First-principles data

crystal  space group  system  method  remark  result
FeAsS  No. 14  -  the Wannier-Mott model (on r2SCAN's masses and permittivity)  by the Wannier-Mott model  theoretical excitonic binding energy entering the optical bandgap 0.05 eV
Zr10Sn3Sb3  No. 189  -  DFT-r2SCAN  -  ΔH_f -0.71 eV atom⁻¹
MgZn2P2  No. 164  temperature: 300, mass of: Mg, mass: 40.1  Boltzmann equation in r2SCAN+rVV10, with Mg's mass set to 40.1  -  directionally averaged κ_L at 300 K from the r2SCAN phonon BTE with one element's mass altered 3.79 W/m·K; lattice thermal conductivity along the most conductive direction at 300 K (BTE, r2SCAN, atomic mass of one element changed) 4.20 W/m·K; smallest principal component of the lattice thermal conductivity tensor at 300 K from the Boltzmann transport equation with r²SCAN and a modified mass for one element 2.97 W/m·K; κ_L,max/κ_L,min at 300 K (r²SCAN, BTE, mass of one element modified) 1.41; mean phonon thermal conductivity of the isotopically pure crystal at 300 K from the Boltzmann transport equation in r2SCAN, with the mass of one element altered 3.87 W/m·K; mean fractional linewidth ⟨Γ/ω⟩ at T = 300 K from the phonon BTE (r2SCAN, one element assigned a different mass) 3.80 %
Rb2AuI4  No. 123  -  DFT-r2SCAN  -  modulus of elasticity in shear 5 GPa; tensile modulus 13 GPa
BaCu2Ga  R-3m  -  anisotropic Eliashberg theory in r2SCAN  -  anisotropic Migdal–Eliashberg critical temperature T_c calculated with r²SCAN 1.0 K
CoIn4  No. 123  start: r²SCAN  G0W0@r2SCAN  -  inelastic lifetime τ of 2 eV electrons in the G0W0 approximation 6.3 fs; G0W0 electron inelastic scattering length at 2 eV 5.1 nm; G0W0 quasiparticle lifetime of holes 2 eV below the Fermi level 2.6 fs; G0W0 hole inelastic mean free path at 2 eV 0.7 nm; G0W0 electron inelastic scattering length at 5 eV 2.7 nm
ScTi2Al5  No. 123  -  DFT-r2SCAN  -  highest magnetic moment on any atom 0.61 μB; magnetisation μ_0M 0.00 T; absolute value of the spin polarization at E_F 0.00 %; energy change from FM to the most stable non-FM ordering -13 meV per magnetic atom
Tb5Te6  No. 12  -  r2SCAN+rVV10  -  mass density 7.52 g/cc; E_hull (compound itself excluded from the hull) 21 meV/atom; total density of states (TDOS) at E_F 0.35 per eV per atom
NaIn5S8  No. 216  -  r2SCAN+rVV10  -  mass density 4.36 g/cc; E_hull (compound itself excluded from the hull) 27 meV/atom; energy of cohesion 3.63 eV atom⁻¹
Nb2Co21B6  Fm-3m  -  revTPSS  -  cell volume per atom 9.6 Å³/atom
Pb2OSe  No. 59  -  DFT-r2SCAN  -  cell volume per atom 26.4 Å³/atom
Na3Cu3P2  No. 166  -  DFT-r2SCAN  -  net magnetization 0.00 μB/atom